Calculated properties

Cu (Fm-3m, cubic), ordered alloy formed by replacing 1 out of every 16 Cu atoms with Ni, Cu15Ni, neutral, Im-3m symmetry / DFT (r2SCAN) (remark: good to about 1 Å³) / solute-induced change in volume ΔV per atom of nickel, referenced to the pure matrix -1.4 Å3
tetragonal SrTiO3, Re at the Ti position, charge 0, spin 3/2, about C4h symmetry, nucleus: Ti with 6 O at 1.93 to 1.96 Å, 3.92 Å from the atom with the most spin, mean of 6 alike / DD-PBE0 on HSE06 geometries (remark: hardly checked against measurements for such a metal; much of the isotropic part may be the PAW potential's error; some of the distortion may be the host's own; the orbital term is left out, and may be large) / isotropic HFCC of titanium-47 1.26 MHz
β-Si3N4 (P63/m), Al on Si's site next to Si on N's site, on the N site with 3 Si neighbours at a mean 1.73 Å, net spin 0 μB at charge 0 and 1 μB at charge -1, in a metastable form at charge -1 / HISS (remark: one charge is never the lowest (negative U); the pair isn't bound at some charges; such values missed their lab check) / vertical optical emission energy, conduction band to defect, charge 0 before capture 0.28 eV / E_opt (vertical), electron photoionization to the conduction band from charge -1 3.09 eV / vertical photoluminescence energy for hole capture at charge -1 3.54 eV / optical ionization energy (vertical) for hole detrapping from charge 0 6.35 eV
wurtzite AlN (P63mc), W on Al's site, charge +1, spin 1, about C3v symmetry, nucleus: N with 4 Al at 1.86 to 1.90 Å, 4.23 Å from the atom with the most spin, mean of 6 alike / hybrid DFT (HSE06) / isotropic part of the nitrogen-14 hyperfine tensor 0.51 MHz / nitrogen-14 anisotropic hyperfine parameter (A∥ − a)/2 0.11 MHz / C_Q(¹⁴N) -0.09 MHz / site spin magnetisation (Voronoi-cell integration) 0.002 electrons / p contribution to the site's PAW-sphere spin magnetisation 0.001 electrons
reactant complex of the gas-phase abstraction Ru(EtCp)(dmpd) + F → Ru(cyclo[C(CH2CH2)CHCHCHCH])(dmpd) + HF, doublet; dmpd: 2,4-dimethylpentadienyl / ωB97M-V//ωB97X-D3(BJ) (remark: not checked against measurements) / enthalpy minus the summed enthalpies of the isolated reactants, all at 298 K -245.7 kJ mol⁻¹
hydroxylated m-ZrO2(-111) at a bridging OH coverage of 4.5 nm⁻², surface Zr atom (bonded to 6 O, and to O of the adsorbate; 1.6 Å below the adsorbate-free surface's top heavy atom) beside intact adsorbed CF3COOH, adsorbed at a surface density of 0.75 × 10¹⁴ per cm² / HSE06 ΔSCF on r2SCAN+rVV10 geometries (remark: its lab check passed, but had no case like this; its calibration, in a metal, may not carry over; at best metastable, as a reacted form is lower; a bond of the surface opens; less sure for a transition metal in a compound) / Zr 3d5/2 core ionization energy (relative to the vacuum level of the surface with no adsorbate, calibrated using one experimental peak) 186.37 eV
amorphous multicomponent oxide with In, Ga and Zn cations in a mole ratio of 1:3:6, O atom (neighbours Zn at 1.92 Å (which has 3 O), Zn at 1.96 Å (4 O), Zn at 2.03 Å (3 O), In at 2.35 Å (5 O); 2.66 Å from the defect) at an O vacancy (charge 0; the missing O was bonded to 1 Ga and 3 Zn; nearest metals Zn at 1.4 Å, Ga at 1.6 Å, Zn at 2.4 Å, Zn at 2.6 Å and Zn at 3.3 Å) / DFT (r2SCAN) (remark: not checked against measurements; a learned potential made the glass; includes a lasting rearrangement of the glass; with the core hole its sign may differ) / initial-state oxygen 1s core-electron binding energy minus its mean value in the film without defects 0.05 eV / initial-state chemical shift of the O 1s XPS binding energy from the same atom's defect-free value 0.34 eV
(101) surface of α-cristobalite SiO2 with 4.9 Q³ silanols/nm², band of the antisymmetric Mo-Cl stretch of Cl bonded to Mo (the lower in wavenumber of 2 such; one mode per cell) at the reacting site after the step O-MoCl4* + SiH4 → O-MoHCl3* + SiH3Cl (earlier: MoCl5 binds at O-H and loses Cl as HCl), cell area 1.6 nm² / r2SCAN+rVV10 (remark: the product may have lower forms) / average interatomic distance in the bonds that stretch 2.311 Å
SiO(C7H4O3)(OH)2²⁻ (aq), tetrahedral, singlet, ligand bound by 1 phenolic O; ligand, in any protonation state: salicylate / ωB97M-V/SMD//B3LYP-D4 with no outer waters / HOMO level -8.636 eV / E(LUMO) (may correspond to a diffuse state) 0.924 eV / implicit solvation energy -824.2 kJ mol⁻¹ / dipole moment μ about the centre of mass 17.43 D
bare zinc-blende ZnS(110), surface Zn atom (bonded to 3 S, and to N of the adsorbate; 0.2 Å below the adsorbate-free surface's top heavy atom) beside intact adsorbed pyridine, adsorbed at a surface density of 0.82 × 10¹⁴ per cm² / PBEsol ΔSCF on r2SCAN+rVV10 geometries (remark: its lab check passed, but had no case like this) / Zn 2p3/2 CLS relative to the substrate component -0.24 eV
cubic PtAl2 (Fm-3m, cubic), cubic fluorite, constant equitriaxial tension of 2 GPa plus stretching along [111], other σ components relaxed, Δσ and Δε taken from the equitriaxial state / DFT (r2SCAN) / volume change at 1% tensile strain 0.3 % / volume change at 2.5% tensile strain 0.8 % / volume change at 5% tensile strain 1.5 % / volume change at 7.5% tensile strain 2.3 % / volume change at 10% tensile strain 2.9 % / volume change at 12.5% tensile strain 3.2 %
short-circuited SrMoO3/KNbO3/SrMoO3 (001) capacitor with a tetragonal P4mm film and SrO-terminated electrodes, 17 cation planes thick, ending in NbO2, cubic perovskite SrMoO3 strained to fit the film, started as one domain, polarity named as it started, at the interface that the polarization points away from / r2SCAN+rVV10 (remark: not checked against measurements; the film split into two opposed domains, so its polarization and field are only means) / areal number density of film Nb to electrode O contacts 6.3 per nm² / shortest contact distance between film Nb and electrode O atoms 2.08 Å / interatomic distance averaged over Nb(film)···O(electrode) contacts 2.08 Å / areal number density of film O to electrode Sr contacts 25.4 per nm² / shortest contact distance between film O and electrode Sr atoms 2.71 Å / interatomic distance averaged over O(film)···Sr(electrode) contacts 2.71 Å
In-Ga-O in the amorphous phase (In:Ga at. ratio 3:1), O atom (bonded to 4 Ga at 1.88 to 2.28 Å), defect-free, melt-quenched sample 6 / HSE06 on r2SCAN geometries (remark: such values missed their lab check; a learned potential made the glass) / oxygen-17 quadrupolar coupling C_Q 1.28 MHz
amorphous In-Ga-Zn oxide (In:Ga:Zn = 1:4:1), Ga atom (bonded to 5 O; 3.85 Å from the defect) at an O vacancy holding one H (charge +1; as H on metal; the missing O was bonded to 2 Ga; nearest metals Ga at 1.8 Å, Ga at 2.4 Å, Zn at 2.7 Å, Ga at 2.9 Å and Zn at 3.0 Å) / DFT (r2SCAN) (remark: such values missed their lab check; a learned potential made the glass) / ⁷¹Ga quadrupole coupling constant (C_Q) 15.1 MHz / η_Q 0.65
F-terminated Si(100)-(2×1) (one F per dimer atom), F atom (in C4F5; bonded to C; F-C 1.31 Å; one of 4 alike) of reacted hexafluorobutadiene (split into C4F5 (on Si) and F (on Si)), adsorbed at a surface density of 0.85 × 10¹⁴ per cm² / PBEsol ΔSCF on r2SCAN+rVV10 geometries (remark: not checked against measurements; other products may be lower) / F 1s CLS relative to the F atom bonded to C in gas-phase C4F6, d(F–C) 1.31 Å -0.90 eV
Al(CH3)2_ads + WCl6_ads → Al(CH3)2Cl_ads + WCl5_ads over W(110) / rev-vdW-DF2 (remark: this method missed its lab check; no saddle was found on the path; further bonds break past the saddle; the top lies below the separated reactants or products) / barrier along the proposed path, relative to the separately adsorbed reactants -0.02 eV
4H-SiC (P63mc, hexagonal), H at an interstitial site complexed with vanadium at the Si position, 4H polytype, charge -1, nearly C3v symmetry, local vibrational mode: the 3rd highest of 3 / DFT (r2SCAN) / proportion of the vibrational mode's kinetic energy localised on the hydrogen of the defect 0.91 / vibration angle of the defect's H atom with respect to the c-axis 90 degrees
orthorhombic ZrSi2 (Cmcm, orthorhombic), Ir at the Zr position / DFT (r2SCAN) (remark: not checked against measurements) / dissolution energy of Ir with elemental bulk Ir and Zr as reference states 2.46 eV
amorphous Ga2O3, O atom (bonded to 3 Ga; 2.97 Å from the defect) at an O vacancy (charge 0; the missing O was bonded to 3 Ga; nearest metals Ga at 1.6 Å, Ga at 1.6 Å, Ga at 2.7 Å, Ga at 3.1 Å and Ga at 3.6 Å) / DFT (r2SCAN) (remark: such values missed their lab check; a learned potential made the glass) / oxygen-17 quadrupolar coupling C_Q 5.10 MHz / η_Q 0.26
reactant complex of the gas-phase protolysis ScCp2Cl + HCOOH → Sc(HCOO)Cp2 + HCl, singlet state / PW6B95-D3(BJ)//ωB97X-D3(BJ) (remark: not checked against measurements) / enthalpy minus the summed enthalpies of the isolated reactants, all at 298 K -107.4 kJ mol⁻¹
uncovered (0001) face of ruthenium, band of the antisymmetric Ru-C stretch of CH bonded to two C and two Ru (mixed with the antisymmetric Ru-C stretch of CH bonded to two C and Ru; one mode per cell) at the reacting site after the step RuCp2 → C10H9Ru* + H* (RuCp2 dissociates at a C-H bond of a ring), cell area 1.0 nm² / r2SCAN+rVV10 (remark: the product may have lower forms) / average interatomic distance in the bonds that stretch 2.185 Å / longitudinal Cartesian force constant between the bonded atoms 6.2 eV/Å² / portion of the band attributable to the stated motion 38 %
short-circuited Ru(0001)/HfO2(111)/Ru(0001) capacitor with a polar Pca2_1 film, 6 cation planes thick, hcp Ru strained to fit the film, abrupt single-domain model, polarization counted from cubic fluorite, with 1 O removed for each outermost cation at its top interface, polarized toward the top interface / PBEsol on r2SCAN+rVV10 geometries (remark: not checked against measurements) / out-of-plane electric field in the film (negative when opposite to the polarization) -2.1 MV/cm
cubic BAs (F-43m), interstitial Cl, charge +1 / hybrid DFT (HSE06) (remark: from a small supercell, whose images affect the defect strongly; rough, as an atom is too loosely held to be harmonic) / on-site force constant of Cl along the softest direction 2.6 eV/Å² / intermediate principal value of the onsite force-constant tensor Φ_ii of the chlorine atom 15.0 eV/Å² / on-site force constant of Cl along the stiffest direction 41.7 eV/Å²
Ga-Zn-O in the amorphous phase (Ga:Zn at. ratio 5:1), nearest metal to an H on metal at an O vacancy holding one H (charge -1; with two electrons trapped on metals) / LAK on r2SCAN geometries (remark: such values missed their lab check; a learned potential made the glass; some sites include a lasting rearrangement of the glass) / average magnitude of C_Q(⁷¹Ga) over 21 such Ga sites 21.3 MHz / smallest absolute ⁷¹Ga NQCC (C_Q) across 21 sites where that atom is Ga 6.2 MHz / greatest absolute value of e²qQ/h (C_Q) for ⁷¹Ga among 21 such sites occupied by gallium 37.2 MHz / SD (1σ) of absolute ⁷¹Ga C_Q values (21 Ga sites) 7.9 MHz / ⁷¹Ga mean absolute C_Q over 12 sites bonded to 3 O and 1 H 21.7 MHz / ⁷¹Ga mean absolute C_Q over 9 sites bonded to 4 O and 1 H 20.7 MHz
In-Ga-O in the amorphous phase (In:Ga at. ratio 2:1), In atom (bonded to 6 O at 2.11 to 2.52 Å), defect-free, melt-quenched sample 6 / HSE06 on r2SCAN geometries (remark: such values missed their lab check, which had only other elements; a learned potential made the glass) / ¹¹⁵In NMR quadrupolar coupling parameter C_Q 210 MHz
Ruddlesden-Popper Sr4Zr3O10, (001) film at 0% biaxial strain, space group P21/c, the ideal Ruddlesden-Popper cell's axes a ≤ b, single domain at 0 K and fixed strain / DFT-PBEsol (remark: not checked against measurements; the Ruddlesden-Popper cell can't hold tilts that may lower it) / isotropic average of the static dielectric tensor 30.3 / static relative permittivity along the film normal 22.3 / static dielectric constant ε_0 in the a direction 34.3 / static κ along the b axis 34.3 / static k value in the c direction 22.3
additional tungsten atom in the amorphous Ga2O3 matrix, charge state q = +5, electron chemical potential at midgap, average over the cells' most stable sites / r2SCAN+rVV10 on r2SCAN geometries (remark: not checked against measurements; a learned potential made the glass; charge or spin leaves the guest in some cells) / heat of solution relative to bulk W -2.69 eV / solution energy relative to an isolated W atom -11.04 eV
thermal ALD of NiSi on Ni/Si-terminated NiSi(010) (axes b < a < c) from Ni(iPr-amd)2, then SiCl4, then H2, doses: 10 Pa for 2 s then 100 Pa for 10 s then 100 Pa for 10 s, with 5 s purges, iPr-amd: N,N'-diisopropylacetamidinate / a mean-field microkinetic model on optB88-vdW//rev-vdW-DF2 (worse than guessing on published processes) (remark: this model missed its lab check; growth from the precursor alone may be false; the precursor already loosens a ligand as it lands; the model has no sink for the precursor's carbon, so any that stays limits growth; saturation is unsure, as dense layers rebuild the surface; self-limited growth, off the film's composition, with solid Si3N4 favoured) / net Ni atom uptake per ALD cycle at 300 °C 0.37 atoms/nm² / net Si atom uptake per ALD cycle at 300 °C 0.18 atoms/nm² / net Ni atom uptake per ALD cycle at 400 °C 0.83 atoms/nm² / net Si atom uptake per ALD cycle at 400 °C 0.47 atoms/nm²
In-Ga-O in the amorphous phase (In:Ga at. ratio 1:5), O atom (bonded to 1 In and 2 Ga; 3.21 Å from the defect) at an O vacancy (charge +2; the missing O was bonded to 1 In and 2 Ga; nearest metals Ga at 1.7 Å, Ga at 2.3 Å, In at 2.5 Å, Ga at 3.0 Å and Ga at 3.2 Å) / DFT (r2SCAN) (remark: not checked against measurements; a learned potential made the glass; without the cell's charged background, about 0.2 eV higher per unit of positive charge; with the core hole its sign may differ) / initial-state oxygen 1s core-electron binding energy minus its mean value in the film without defects -0.04 eV / initial-state chemical shift of the O 1s XPS binding energy from the same atom's defect-free value -0.11 eV
orthorhombic TiSi2 (Cmcm, orthorhombic), Au at the Ti position, chemical-potential range limited by precipitation of the pure elements or by vacancies forming spontaneously, without other compounds as competing phases / RPBE on r2SCAN geometries (remark: not checked against measurements) / defect formation energy of dissolved Au, Ti-rich chemical potentials, bulk Au reference 3.95 eV / defect formation energy of dissolved Au, Si-rich chemical potentials, bulk Au reference 2.57 eV
theta-Al2O3 (C2/m, monoclinic), Mg at the Al position complexed with F at the O position, charge-state-specific ground-state geometry / hybrid DFT (HSE06) (remark: the supercell may bias an open shell's anisotropy; not checked against measurements) / P_min (q = +1, E_F at VBM), lowest principal value of the elastic dipole tensor P_ij (P > 0 for expansion) 4.9 eV / middle principal elastic dipole moment at charge +1, Fermi level at VBM (sign convention: positive expands the crystal) 10.8 eV / largest elastic dipole eigenvalue at charge +1, Fermi energy at the valence-band maximum (positive if the lattice expands) 11.2 eV
Ga-Zn-O in the amorphous phase (Ga:Zn at. ratio 2:1), Ga atom (bonded to 4 O at 1.84 to 1.90 Å), defect-free, melt-quenched sample 8 / DFT (r2SCAN) (remark: such values missed their lab check; a learned potential made the glass) / ⁷¹Ga quadrupole coupling constant (C_Q) 19.4 MHz / η_Q 0.25